DFT results

interstitial Mn in amorphous SiO$_2$, charge +3, mean over cells' lowest sites; DFT-r2SCAN (remark: a learned potential made the glass); Bader charge of Mn: 1.81 e; net spin moment: 4 μB